Computed values

[rev-vdW-DF2//r²SCAN+rVV10] amorphous Al₂O₃ with 7.2 OH/nm², inhibitor layer of benzotriazole (bound by benzotriazole + OH* → C6H4N3* + H2O), in-plane cell area 1.11 nm² (remark: r2SCAN+rVV10 missed its lab check on layers' densities and losses; one patch of a glass that a learned potential made; the slab has a lower form): reaction energy per added molecule from 0 to 0.9 per nm² = -0.55 eV, reaction energy per added molecule from 0.9 to 1.8 per nm² = -0.50 eV, reaction energy per added molecule from 1.8 to 2.7 per nm² = -0.51 eV, reaction energy per added molecule from 2.7 to 3.6 per nm² = -0.17 eV, reaction energy per added molecule from 3.6 to 4.5 per nm² = 0.84 eV
[HSE06-D3(BJ)//r²SCAN+rVV10] amorphous SiO₂ with 4.1 OH/nm², inhibitor layer of p-toluidine (bound by toluidine + OH* → C7H8N* + H2O), in-plane cell area 1.45 nm² (remark: r2SCAN+rVV10 missed its lab check on layers' densities and losses; one patch of a glass that a learned potential made; the full layer is unfavourable at 200 °C and 100 Pa; the slab has a lower form; this layer may not form): reaction energy per added molecule from 2.8 to 3.4 per nm² = -0.01 eV, reaction energy per added molecule from 3.4 to 4.1 per nm² = 0.94 eV
[RPBE//r²SCAN+rVV10] bare TiSi₂ (C54) (001), inhibitor layer of trimethoxy(propyl)silane (bound by Si(nPr)(OMe)3 → SiC5H13O2* + CH3O*), in-plane cell area 1.57 nm² (remark: r2SCAN+rVV10 missed its lab check on layers' densities and losses; sensitive to the site; the slab has a lower form): reaction energy per added molecule from 0 to 0.6 per nm² = -0.74 eV, reaction energy per added molecule from 0.6 to 1.3 per nm² = -0.52 eV, reaction energy per added molecule from 1.3 to 1.9 per nm² = 1.20 eV
[r²SCAN+rVV10 on rev-vdW-DF2 geometries] clean tungsten (110) surface, ordered monolayer of the phosphonic acid C6H6F9O3P (R-PO(OH)2 → RPO3H* + ½ H2, R = 1H,1H,2H,2H-perfluorohexyl) (remark: not checked against measurements; a small difference, which magnifies errors): differential reaction energy per molecule from 2.36 to 2.83 molecules/nm² (negative = favorable) = -3.4 eV, differential reaction energy per molecule from 2.83 to 3.54 molecules/nm² (negative = favorable) = -3.8 eV